| compound | space group | functional | result |
|---|---|---|---|
| tetragonal Al₃Ga₄AgLa₂ | P4̄m2 | r²SCAN | nearest neighbours (Ga–Al) 2.49 Å; nearest neighbours (Ag–Ga) 2.64 Å; nearest neighbours (La–Al) 3.34 Å |
| antifluorite ReK₂Cl₆ | Fm3̄m | r²SCAN+rVV10 | nearest neighbours (Re–Cl) 2.36 Å; nearest neighbours (K–Cl) 3.44 Å |
| CaNiIr | Imma | r²SCAN | nearest neighbours (Ni–Ni) 2.57 Å; nearest neighbours (Ni–Ir) 2.59 Å; nearest neighbours (Ca–Ir) 3.03 Å |
| rhombohedral Mn₂Fe₃NbP₆O₂₄ | R3 | r²SCAN+U | nearest neighbours (P–O) 1.51 Å; nearest neighbours (Fe–O) 1.91 Å; nearest neighbours (Nb–O) 1.91 Å; nearest neighbours (Mn–O) 2.17 Å |
| orthorhombic CoSbP | Pbca | r²SCAN | nearest neighbours (Co–P) 2.19 Å; nearest neighbours (Sb–P) 2.55 Å |
| triclinic Fe₄LuRaO₇ | P1 | r²SCAN+U | nearest neighbours (Fe–O) 1.90 Å; nearest neighbours (Lu–O) 2.19 Å; nearest neighbours (Ra–O) 2.81 Å |
| tetragonal W₄V₅Ta | P4/mmm | r²SCAN | nearest neighbours (V–W) 2.63 Å; nearest neighbours (Ta–V) 2.74 Å |
| tetragonal Ac₃O₄At | P4/mmm | r²SCAN | nearest neighbours (Ac–O) 2.39 Å; nearest neighbours (Ac–At) 3.96 Å |